Simulation summary

In₆PAs₃Sb₂ (P3m1)
functional: AM05
calculated ε(lowest unoccupied) − ε(highest occupied): 0.000 eV

Li₃Na₅F₈ (I4/mmm)
functional: SevenNet-0+D3(BJ) (machine-learned potential)
remark: doubtful: the cell and its end members may not have kept one structure
energy of mixing ΔE_mix (reference states: LiF and NaF, both in space group Fm3̄m): 48.73 meV/atom

GeSi₃ (Cm)
functional: DFT-LDA
calculated ε(lowest unoccupied) − ε(highest occupied): 0.035 eV

NbTiH₄ (R3̄m), neutral vacancy on the titanium sublattice (V_Ti), 24-atom cell, μi = μi(pure element)
functional: SevenNet-0 (machine-learned potential)
E_f: 2.08 eV

PtRb₂S₂(100) (Immm), 7.4-Å-thick slab
functional: HSE06 hybrid DFT
E_vac − EF: 3.33 eV

Hg₂MgLi₄Ge(112̄0) (R3m), 9.1-Å-thick slab
functional: DFT (PBEsol)
E_vac − EF: 3.66 eV

AlInPAs (R3m)
functional: DFT (PBE)
calculated smallest direct gap: 1.274 eV

baddeleyite-type hafnium(IV) oxide(001), 7.8-Å-thick slab
functional: DFT (PBEsol)
remark: doubtful: the cells may differ in a second way, such as a distortion that only some of them made, so their differences needn't come from the stated change
surface energy σ: 1.61 J/m^2

rock-salt lead monotelluride(001) (Fm3̄m), 9.7-Å-thick slab
functional: SCAN
valence band maximum below the vacuum level: 4.57 eV
measured: PbTe (Fm-3m): ionisation energy 4.9 eV (photoemission threshold)

rutile tin(IV) oxide(100) (P4₂/mnm), 12.1-Å-thick slab
functional: DFT (PBE)
surface energy σ: 1.06 J/m^2

TaScC₂ (R3̄m)
functional: RPBE
remark: doubtful: it includes the strain energy of another functional's geometry
E_form: -0.76 eV atom⁻¹

TiMgSnTe₄ (R3m), 2D sheet, 1L
functional: DFT-LDA
remark: doubtful: it includes the strain energy of another functional's geometry
E_form: -0.40 eV atom⁻¹

SbNbS₄ (P6̄m2), hafnium incorporated on the niobium sublattice (Hf_Nb), on 1 of 4 sublattice sites
functional: vdW-DF-cx
remark: doubtful: it includes the strain energy of another functional's geometry
substitution energy E_sub: -0.76 eV

Ge₄S₃Se₅(100) (C2), 15.3-Å-thick slab
functional: DFT (PBE)
valence band maximum below the vacuum level: 5.75 eV

ZnMgO₂(112̄0) (P3m1), 9.8-Å-thick slab
functional: PBE+D3(BJ)
remark: doubtful: it includes the strain energy of another functional's geometry
surface energy σ: 1.47 J/m^2

carborundum (Amm2), neutral vacancy on the carbon sublattice (V_C) (next to 2 C), biaxial strain: +3%, strain plane: (001) in the ordered crystal's basis, cell size: 32 atoms, Si-rich chemical potentials
functional: PW91
remark: doubtful: it includes the strain energy of another functional's geometry
E_f: 1.87 eV